Compound, Space group, Case, Method, Remark, Result
La3Te2S, P-3m1, -, r2SCAN, -, electronic density of states near the Fermi level (within about 0.2 eV) 0.660 states/eV per atom
Ag2Zn3Ga2, C2/m, "(100) surface, 8.6 Å film", r2SCAN, doubtful, electronic density of states near the Fermi level (within about 0.2 eV) 0.300 states/eV per atom
Mn2Cu2N, P4/mmm, -, PBEsol, -, electronic density of states near the Fermi level (within about 0.4 eV) 0.669 states/eV per atom; spin polarisation in the vicinity of the Fermi level -19.97 %; largest local spin magnetic moment μ_spin 3.072 Bohr magnetons; ΔE_mix vs. Pm-3m Cu4N and Pm-3m Mn4N 236.4 meV/atom
Ga4NP2Sb (11-20), P3m1, 9.5-Å-thick slab, r2SCAN, -, electron affinity χ 3.84 eV
CdZn2SeTe2, I-4m2, "Vac_Se[0] defect, pure-element reservoirs, 30-atom supercell", r2SCAN+SOC, doubtful: it includes the strain energy of another functional's geometry, defect formation enthalpy ΔH_f 3.44 eV
VGaO2, -, "(11-20)-cut slab, roughly 8 angstroms thick, using the ordered phase's crystallographic axes, outermost gallium atoms replaced by indium", PBEsol, -, total magnetic moment per atom 0.03 μB per atom
Hf4Zr8AgAu3, I4/mmm, -, SCAN+rVV10, doubtful: it includes the strain energy of another functional's geometry, ΔE_mix vs. P4/mmm HfZr2Ag and P4/mmm HfZr2Au -2.198 meV/atom
SnGe11, P1, "Sb_Ge defect (site 9 of 11), 1 of 33 replaced", SCAN, -, electronic density of states near the Fermi level (within about 0.4 eV) 0.173 states/eV per atom
TiPo, P63/mmc, "(11-20) surface, 9.3 Å film", HSE06, -, electronic density of states near the Fermi level (within about 0.4 eV) 0.670 states/eV per atom
ordered AuCu2Mg0.5Zn0.5, C222, -, r2SCAN+SOC, -, electronic density of states near the Fermi level (within about 0.4 eV) 0.283 states/eV per atom
Pt3SSe3Te2, Cm, -, PET-OMAD-S (machine-learned potential), -, average volume per atom 21.1 Å³ per atom
Sr4IrO6, R-3c, "Te_Ir defect, 1 of 4 replaced", r2SCAN, doubtful, substitution energy E_sub -0.93 eV
CuAg3Bi2O6, Pc, -, PBEsol, doubtful, harmonic mean of the directional hole effective masses 1.782 m_e
TiBi4 (101), P4/mcc, 8.9-Å-thick slab, vdW-DF3-opt1, "doubtful: the average over energy may be far from the value at the Fermi level itself, and can even change the other way", electronic density of states near the Fermi level (within about 0.2 eV) 0.593 states/eV per atom
InGaNAs (110), Pmc21, 13.2-Å-thick slab, HISS+SOC, -, theoretical bandgap energy 1.39 eV
ScCu8Sn3, P3m1, "Vac_Sn[0] defect (next to 12 Cu and 4 Sn), supercell of 36 atoms", r2SCAN+SOC, -, electronic density of states near the Fermi level (within about 0.4 eV) 0.338 states/eV per atom
TiMo2RuN4, P-3m1, "O_N defect (next to 3 Mo and 3 Ti), 1 of 16 replaced", r2SCAN+SOC, "doubtful: the cells may differ in a second way, such as a distortion that only some of them made, so their differences needn't come from the stated change", electronic density of states near the Fermi level (within about 0.4 eV) 0.574 states/eV per atom
MnBi2Te4, P-1, "Vac_Mn[0] defect (site 2 of 2), supercell of 28 atoms", PBEsol+DMFT, not the ground state, largest paramagnetic-state d-shell local moment at long times 4.734 Bohr magnetons; maximum instantaneous local moment of a d shell 4.764 Bohr magnetons
V2Ni3, Cmcm, -, PBEsol, -, electronic density of states near the Fermi level (within about 0.2 eV) 1.097 states/eV per atom; spin polarisation in the vicinity of the Fermi level -5.88 %; largest local spin magnetic moment μ_spin 0.442 Bohr magnetons
A15 V3Pd, Pm-3n, -, HSE06, -, bulk modulus B_0 224 GPa
CsTiSeS2, P-1, -, HSE06, -, theoretical bandgap energy 1.70 eV
Mg3Y3Rh2Zn, P31m, -, GAM, -, electronic density of states near the Fermi level (within about 0.4 eV) 0.672 states/eV per atom
Ga3BAs4, P1, "Si_B defect, 1 of 4 replaced", PBEsol, -, theoretical largest energy gap near the Fermi level 0.257 eV; theoretical HOMO-LUMO energy gap ΔE_HL 0.000 eV
Cs4AuBr3, Cmmm, "Te_Br defect (site 1 of 2), 1 of 12 replaced", HSE06, -, "a-axis lattice constant 10.50 angstrom; unit-cell parameter b 14.79 angstrom; cell parameter along the c axis 5.242 angstrom; ⟨d_NN⟩ (dopant site, 6-fold coordination) 3.826 angstrom; relative change in volume per atom 1.391 %"